{"compound": "Ti2NbGe2 (titanium niobium germanide)", "space_group": "P4/mbm", "system": "neutral Nb vacancy, 40-atom cell, chemical potentials of the pure elements", "method": "GAM", "remark": "doubtful: it includes the strain energy of another functional's geometry", "formation energy [eV]": 4.28}
{"compound": "WCoGe (tungsten cobalt germanide)", "space_group": "P-62m", "system": "(10-10) facet, 15.6 Å thick", "method": "HSE", "remark": "doubtful: it includes the strain energy of another functional's geometry", "surface formation energy [J m-2]": 2.08}
{"compound": "Ga4Al3N7", "space_group": "Cm", "system": "Mn substituting for Al (site 2 of 3), 11.1% Mn", "method": "HISS", "calculated largest eigenvalue gap in the neighborhood of the Fermi level [eV]": 2.340, "calculated energy gap between occupied and unoccupied states [eV]": 2.340, "net magnetic moment of the simulation cell (spin only) [Bohr magnetons]": 4, "maximum spin magnetic moment on a single atom [Bohr magnetons]": 3.446}
{"compound": "CoCr2SSe3", "space_group": "P1", "system": "neutral Se vacancy (site 2 of 3), 28-atom cell", "method": "HSE", "DOS within ~0.4 eV of EF [states/eV per atom]": 0.130, "spin polarisation near the Fermi level [%]": -27.79, "net magnetic moment of the simulation cell (spin only) [Bohr magnetons]": 2.165, "maximum spin magnetic moment on a single atom [Bohr magnetons]": 2.967}
{"compound": "VW2Cr3", "space_group": "P4/mmm", "system": "(110) surface, 8.4 Å film", "method": "HSE", "work function [eV]": 4.94}
{"compound": "Ta-Al compound Ta3Al", "space_group": "Cmcm", "system": "(010) facet, 9.5 Å thick", "method": "r2SCAN+rVV10+SOC", "work function [eV]": 4.56}
{"compound": "calcium metasilicate-walstromite", "system": "substitutional Se on the O site (site 1 of 9), 1 of 36 replaced", "method": "DD-RSH-CAM", "calculated largest eigenvalue gap in the neighborhood of the Fermi level [eV]": 7.047, "calculated energy gap between occupied and unoccupied states [eV]": 7.047}
{"compound": "SrLu2O4 (strontium lutetium oxide)", "space_group": "Cmcm", "system": "substitutional In on the Sr site, 1 of 4 replaced", "method": "mBEEF", "net magnetic moment of the simulation cell (spin only) [Bohr magnetons]": 0.999, "maximum spin magnetic moment on a single atom [Bohr magnetons]": 0.426}
{"compound": "MoBiF6 (molybdenum bismuth fluoride)", "space_group": "R-3", "system": "substitutional Pb on the Bi site, 1 of 4 replaced", "method": "r2SCAN+rVV10", "substitutional energy [eV]": -0.40}
{"compound": "SrZn2F6", "space_group": "P-31m", "system": "(11-20) surface, 5.3 Å film", "method": "HSE", "average nearest-neighbour interatomic distance [Å]": 1.994, "film thickness t from the outermost nuclear positions [Å]": 4.249, "shortest nearest-neighbor distance [Å]": 1.868}
{"compound": "Sr2CdAs2 (strontium cadmium arsenide)", "space_group": "Cmc2_1", "system": "substitutional Te on the As site (6-fold site), 1 of 12 replaced", "method": "r²SCAN", "a-axis lattice constant [Å]": 4.513, "lattice parameter b [Å]": 17.13, "cell parameter along the c axis [Å]": 7.658, "average of the 2 shortest interatomic distances from the doping site [Å]": 2.947, "change in cell volume per atom [%]": 2.037}
{"compound": "MgPtGa3", "space_group": "I4mm", "method": "vdW-DF-cx", "remark": "doubtful: it includes the strain energy of another functional's geometry", "formation energy per atom [eV atom⁻¹]": -0.41}